Task: estimate the PBE result for WSiC₂ (#186).
Answer: bulk elastic modulus 220 GPa

Task: estimate the rev-vdW-DF2 result for a two-dimensional crystal of PbI₂ (lead diiodide) (#64) (2-layer).
Answer: electron affinity 4.0 eV

Q: What does RPBE give for wolframite-type ScNbO4 (P2/c)?
A: The cell volume per atom is 12 A^3/atom.

Q: What does PBE give for the (110) surface of WSiO4 (I41md) (6.5 Å film)?
A: The calculated E_g (direct) is 0.365 eV.